First-principles data

| Crystal | Case | Functional | Remark | Reaction energy of the ligand's uptake [eV] |
|---|---|---|---|---|
| surface-fluorinated α-Al2O3(0001), 15.3 F nm⁻² | reaction Al* + F* + HNMe2(g) → Al(NMe2)* + HF(g) at a top Al atom (originally bonded to 3 O and 3 F), 1.37 nm² supercell | r²SCAN+rVV10 | not checked against measurements | 2.00 |
| HfF4(100) | reaction Hf(CH3)3* + F* + Al(CH3)3(g) → Hf(CH3)4* + AlF(CH3)2(g) at a top Hf atom (originally bonded to 6 F), 1.52 nm² cell | HSE06-D3(BJ)//r²SCAN+rVV10 | not checked against measurements | 0.87 |
| amorphous HfO2 with 6.7×10¹⁴ F atoms/cm² | reaction Hf(HCOO)* + F* + HCOOH(g) → Hf(HCOO)2* + HF(g) at a top Hf atom (originally bonded to 5 F and 1 O), 1.19 nm² supercell | ωB97M-V//r²SCAN+rVV10 | not checked against measurements; one patch of a glass that a learned potential made; the surface is metastable, as it has a lower form | -0.74 |
| α-AlF3(01-12) at its fivefold site | reaction Al* + F* + Hacac(g) → Al(acac)* + HF(g) at a top Al atom (originally bonded to 5 F), 1.92 nm² cell | ωB97M-V//r²SCAN+rVV10 | not checked against measurements | -1.32 |